HSE06 gives a fluorine–manganese defect pair (F(N)–Mn(Ga)) in GaN (gallium(III) nitride) (charge +1, spin 5/2, about Cs symmetry, nucleus: Ga with 4 N at 1.91 to 1.97 Å, 3.2 Å from the atom with the most spin, mean of 2 alike) (remark: the isotropic part lacks core polarization) a principal ⁶⁹Ga hyperfine value (smallest in size) of 9.42 MHz, a principal ⁶⁹Ga hyperfine value (middle in size) of 10.1 MHz and a principal ⁶⁹Ga hyperfine value (largest in size) of 12.0 MHz.